Computed values

Calculations on monoclinic BiLa6P2S3 (No. 12) with r²SCAN+rVV10 yield a mean Bader charge on lanthanum atoms of 1.62 e, a mean Bader charge on bismuth atoms of -1.53 e, a mean Bader charge on phosphorus atoms of -1.85 e and a mean Bader charge on sulfur atoms of -1.50 e.
Calculations on tetragonal CaLaS2 (No. 123) with r²SCAN yield a mean Bader charge on calcium atoms of 1.47 e, a mean Bader charge on lanthanum atoms of 1.65 e and a mean Bader charge on sulfur atoms of -1.56 e.